PuMg2Ba3O9 [P-3m1, No. 164]
functional: r2SCAN
average QTAIM charge of Ba: 1.59 e
average QTAIM charge of Mg: 1.75 e
average QTAIM charge of Pu: 2.67 e
average QTAIM charge of O: -1.22 e